formula & space group & functional & electronic permittivity & ionic permittivity & refractive index & birefringence & reflectance below the gap & electronic polarisability [Å³ per formula unit] \\
\hline
NdCuOTe & P4/nmm & r2SCAN meta-GGA & 7.94 & 9.35 & 2.82 & 0.205 & 0.227 & 13.2 \\